DFT results

compound; symmetry; system; functional; remark; result; measured
Ca2BiNbO6; Amm2; lattice fixed to that of Sr2BiNbO6; r²SCAN+rVV10; doubtful; hole conductivity effective mass (directional harmonic mean) 1.800 m_e; -
NaAgH2O2; P21212; -; PBE; doubtful; hole conductivity effective mass (directional harmonic mean) 1.650 m_e; -
WMo3O12; -; sheet, -1% biaxial strain in its plane; PBE; -; "hole conductivity effective mass (directional harmonic mean) 1.231 m_e; energy relative to the unstrained structure 1.172 meV/atom; mean in-plane 2D stress (positive = tensile) -1.737 N/m"; -
IrHf2NbO8; Cmm2; -1.2% uniaxial strain along [100]; LDA; -; "hole conductivity effective mass (directional harmonic mean) 1.357 m_e; energy relative to the unstrained structure 2.521 meV/atom; axial stress under uniaxial loading (tensile positive) -5.488 GPa"; -
SiC; P-6m2; -; r²SCAN+rVV10; doubtful; hole conductivity effective mass (directional harmonic mean) 0.752 m_e; SiC (4H, P63mc): hole mass = 1 m_e (density-of-states)
ZrTi3O8; C222; -; GFN1-xTB (tight binding); doubtful; hole conductivity effective mass (directional harmonic mean) 3.544 m_e; -
GeSi5N8; Pm; (001) in-plane biaxial strain of -3%; PBE; doubtful; "hole conductivity effective mass (directional harmonic mean) 1.549 m_e; energy relative to the unstrained structure 28.08 meV/atom"; -
SnPtS2Se2; -; 2D form; GLLB-SC; -; hole conductivity effective mass (directional harmonic mean) 0.462 m_e; -
CdHg2Te3; C2; +1.5% uniaxial strain along [100], other dimensions held; PBEsol; -; "hole conductivity effective mass (directional harmonic mean) 0.524 m_e; energy relative to the unstrained structure 1.046 meV/atom; axial stress under uniaxial loading (tensile positive) 0.720 GPa"; -
PbGeO2; Cm; at 2 GPa; GLLB-SC; doubtful; hole conductivity effective mass (directional harmonic mean) 2.450 m_e; -
GaAlPAs; P3m1; -; PBEsol; -; hole conductivity effective mass (directional harmonic mean) 0.206 m_e; -
YAgZnP2; P3m1; -; LDA; doubtful: the gap is so narrow that the bands may be inverted; hole conductivity effective mass (directional harmonic mean) 0.159 m_e; -